Formula & Symmetry & Functional & Lowest zone-centre optic mode frequency (negative when imaginary) [1/cm] \\
\hline
In4GaAs2Sb3 & Cm & PBEsol & 35.16 \\
HfZrN2 & P-6m2 & PET-MAD-S 1.6 (machine-learned potential) & 154.3 \\
NbTa$_2$Te$_6$ & Cm & PET-OMAD-S (machine-learned potential) & 53.16 \\
Sc$_2$Ge$_2$S$_5$ & P-3m1 & LDA & 35.97 \\
GaInSe$_2$ & P-3m1 & MACE-MPA-0+D3(BJ) (machine-learned potential) & 13.24 \\
Co$_2$Fe$_3$ & Fmmm & PET-OMat-S (machine-learned potential) & 84.76 \\
AgCo & P-6m2 & PBE & 89.18 \\
MoTiC & P3m1 & PBE & 171.2 \\